{"compound": "YScAs₂", "space_group": "R-3m, no. 166", "method": "WC", "density of states within about 0.2 eV of the Fermi level [states/eV per atom]": 0.134}
{"compound": "Zr₆Cr₃IrPt₂", "space_group": "Cmmm, no. 65", "method": "DFT (PBEsol)", "remark": "doubtful: it relaxed to a cell whose proportions differ from the given one's by over 8%", "density of states within about 0.4 eV of the Fermi level [states/eV per atom]": 0.782, "spin polarisation near the Fermi level [%]": -25.06, "highest zone-centre vibration of the computed cell [cm⁻¹]": 246.3, "largest spin moment on one atom [μB]": 0.764, "energy of mixing from Zr2CrPt and Zr2CrIr in the P4/mmm structure [meV/atom]": -1.755}
{"compound": "BaMg₂SeS₂", "space_group": "Immm, no. 71", "system": "uniaxially strained by -1.5% along [001]", "method": "DFT (PBEsol)", "static permittivity": 15.1}
{"compound": "Cd₃Zn₃SeTe₅", "space_group": "P3m1, no. 156", "system": "pressure: 1.5 GPa", "method": "MACE-MPA-0 (machine-learned potential)", "remark": "without LO-TO splitting", "top optical phonon [cm-1]": 209}
{"compound": "Sc₂AuZnSi₂", "space_group": "P-6m2, no. 187", "method": "DFT (PBEsol)", "volume [Å³/atom]": 16.8}
{"compound": "CoPt₃", "space_group": "I4/mmm, no. 139", "method": "DFT (PBEsol)", "density of states within about 0.2 eV of the Fermi level [states/eV per atom]": 1.269, "mean Fermi velocity [10⁵ m/s]": 3.217, "spin polarisation near the Fermi level [%]": -19.73, "shear modulus (Hill average) [GPa]": 103.2, "Young's modulus (Hill average) [GPa]": 274.2, "elastic constant C11 [GPa]": 359.9}
{"compound": "Mg2ZrCu", "space_group": "I4/mmm", "method": "DFT (PBEsol)", "density of states within about 0.2 eV of the Fermi level [states/eV per atom]": 0.483, "shear modulus (Hill average) [GPa]": 42.05, "Young's modulus (Hill average) [GPa]": 105.6, "elastic constant C11 [GPa]": 118.1, "elastic constant C12 [GPa]": 50.25, "elastic constant C13 [GPa]": 54.01}
{"compound": "ZrTi₂ZnIn₂", "space_group": "I4/mmm, no. 139", "method": "DFT (r2SCAN)", "volume [Å³/atom]": 18.7}
{"compound": "VP₂", "space_group": "C2/m, no. 12", "system": "uniaxially strained by +1.6% along [001]", "method": "DFT (r2SCAN)", "lowest optical phonon at the zone centre (negative if imaginary) [cm⁻¹]": 222.5}
{"compound": "Cs4SSe", "space_group": "R-3m", "method": "hybrid DFT (HSE06)", "calculated smallest direct gap [eV]": 2.993}
{"compound": "Ti₃Mo", "space_group": "P4/nmm, no. 129", "lab value": "Ti0.75Mo0.25 (alloy, bcc (β), Im-3m): Debye temperature = 320 K (calorimetric, low-temperature specific heat)", "method": "MACE-MPA-0 (machine-learned potential)", "remark": "doubtful: the cell is unstable against strain in DFT", "elastic constant C44 [GPa]": 21.60, "Poisson's ratio (Hill average)": 0.378, "longitudinal speed of sound in a polycrystal [km/s]": 4.602, "transverse speed of sound in a polycrystal [km/s]": 2.037, "elastic Debye temperature [K]": 267.1}
{"compound": "NbCo4Al5", "space_group": "P4/mmm", "method": "hybrid DFT (HSE06)", "calculated band gap [eV]": 0.00}
{"compound": "CaAl4O7", "space_group": "C2/c", "lab value": "refractive index = 1.64 (single crystal, approximate, 0.4% Nd)", "method": "DFT (r2SCAN)", "mean electronic relative permittivity": 2.680, "long-wavelength refractive index (mean over directions)": 1.637}
{"compound": "Sc₂Co₂RuIr", "space_group": "C2/m, no. 12", "method": "DFT (r2SCAN)", "net moment [μB/atom]": 0.63}
{"compound": "Si₅C₃Sn₂", "space_group": "Imm2, no. 44", "method": "OFR2", "energy of formation [eV/atom]": 0.21}
{"compound": "Sc₂AgGa", "space_group": "Fm-3m, no. 225", "method": "DFT (r2SCAN)", "volume [Å³/atom]": 19.4}
{"compound": "TaWMo₂N₄", "space_group": "P-3m1, no. 164", "method": "r2SCAN-L", "energy of formation [eV/atom]": -0.56}
{"compound": "VCu₂", "space_group": "P6/mmm, no. 191", "method": "SevenNet-0 (machine-learned potential)", "volume [Å³/atom]": 12.2}
{"compound": "CaCu₄P₂", "space_group": "R-3m, no. 166", "system": "under biaxial strain of +1% in the (0001) plane, other dimensions fixed", "method": "DFT (PBEsol)", "lowest optical phonon at the zone centre (negative if imaginary) [cm⁻¹]": 82.19}
{"compound": "MgScCu₂", "space_group": "Fm-3m, no. 225", "method": "DFT (PBEsol)", "remark": "without LO-TO splitting", "top optical phonon [cm-1]": 278}
{"compound": "Zn₃S₂Se", "space_group": "Imm2, no. 44", "method": "hybrid DFT (HSE06)", "calculated smallest direct gap [eV]": 2.837}
{"compound": "Sr₆ZrO₈", "space_group": "Fm-3m, no. 225", "system": "ε = +4.5% along [111], all other strain components zero", "method": "hybrid DFT (HSE06)", "calculated smallest direct gap [eV]": 4.959}
{"compound": "ordered Mg₀.₅Zn₀.₅PbBr₄", "space_group": "C2/m, no. 12", "method": "rVV10", "hole mass (harmonic mean over directions) [m_e]": 0.816, "shear modulus (Hill average) [GPa]": 9.31, "Young's modulus (Hill average) [GPa]": 24.21, "highest zone-centre vibration of the computed cell [cm⁻¹]": 209.6, "energy of mixing from MgPbBr4 and ZnPbBr4 in the P2/m structure [meV/atom]": 0.836, "Poisson's ratio (Hill average)": 0.300}
{"compound": "MgZnSeTe", "space_group": "R3m", "system": "+1.6% biaxial strain in the (0001) plane", "method": "DFT (r2SCAN)", "strain normal to the (0001) plane [%]": -1.116}
{"compound": "InGa₂BAs₄", "space_group": "R3m, no. 160", "system": "under biaxial strain of -2.4% in the (0001) plane, other dimensions fixed", "method": "GFN1-xTB (tight binding)", "energy relative to the unstrained cell [meV/atom]": 12.62, "mean in-plane stress, positive in tension [GPa]": -4.188}
{"compound": "Ca₃SeC₃", "space_group": "P-6m2, no. 187", "method": "WC", "lowest optical phonon at the zone centre (negative if imaginary) [cm⁻¹]": 76.59}
{"compound": "6H-SiC", "system": "biaxially strained by +2.4% in the (0001) plane", "lab value": "unstrained SiC (cubic, F-43m): smallest direct gap = 6.0 eV (300 K)", "method": "GW (G0W0 from HSE06)", "calculated smallest direct gap [eV]": 4.390}
{"compound": "ordered GaTe₀.₅S₀.₅", "space_group": "R3m, no. 160", "system": "pressure: 1 GPa", "method": "HSE06+D3(BJ)", "volume [Å³/atom]": 24.1}
{"compound": "Ba₂MgS₂I₂", "space_group": "I4/mmm, no. 139", "method": "DFT (PBEsol)", "remark": "without LO-TO splitting", "top optical phonon [cm-1]": 362}
{"compound": "PoSe2", "space_group": "C2/m", "method": "rVV10", "highest zone-centre vibration of the computed cell [cm⁻¹]": 159.5}
{"compound": "Mo₂IrRh", "space_group": "I4/mmm, no. 139", "method": "hybrid DFT (HSE06)", "energy of formation [eV/atom]": -0.29}
{"compound": "CaMo2O4", "space_group": "I41/amd", "system": "+1.2% uniaxial strain along [100]", "method": "LAK", "largest spin moment on one atom [μB]": 2.253}